{"formula": "hafnium(IV) silicate", "sg": "I41/amd", "case": "B_{Si}–F_{O}, charge +1, spin 1/2, about Cs symmetry, nucleus: B with 3 O at 1.35 to 1.43 Å, part of the defect, 1.43 Å from the atom with the most spin", "xc": "DFT-HSE06", "C_Q(¹¹B) [MHz]": 3.25, "EFG asymmetry parameter η": 0.51, "site spin magnetisation (Voronoi-cell integration) [electrons]": -0.018, "integrated s spin density inside the atomic PAW sphere [electrons]": -0.006, "N_p↑ − N_p↓ in the atom's PAW sphere [electrons]": -0.017}
{"formula": "inward diffusion of C at the N-terminated ε-TaN(10-11) surface", "case": "1.2 C/nm², most stable site at depth ≤ 2.15 Å → most stable site at 2.15–4.3 Å depth", "xc": "r2SCAN+rVV10 on rescaled rev-vdW-DF2 geometries", "remark": "not checked against measurements; a host atom moved far off its site; metastable, as a structure with a displaced host atom lies lower; the saddle leads to a state with a displaced host atom; not the effective barrier, as the route passes a lower minimum that would trap the atom", "energy of the saddle point relative to the starting site, without zero-point energy [eV]": 3.07}
{"formula": "germanium-I", "case": "Al_{Ge}–N_{Ge}, at the measured lattice, charge -1, spin 1/2, about Cs symmetry, nucleus: Al with 1 N at 1.90 Å and 3 Ge at 2.49 to 2.54 Å, part of the defect, 3.61 Å from the atom with the most spin", "xc": "PBEsol on HSE06 geometries", "remark": "this charge is never the stable one", "e²qQ/h of ²⁷Al [MHz]": -6.43, "site spin magnetisation (Voronoi-cell integration) [electrons]": 0.014}
{"formula": "amorphous In2O3", "case": "O atom (bonded to 4 In; 3.35 Å from the defect) at an O vacancy (charge +2; the missing O was bonded to 4 In; nearest metals In at 2.4 Å, In at 2.4 Å, In at 2.4 Å, In at 2.5 Å and In at 3.1 Å)", "xc": "HSE06 on r2SCAN geometries", "remark": "such values missed their lab check; a learned potential made the glass", "nuclear quadrupole coupling constant C_Q of ¹⁷O [MHz]": 2.15}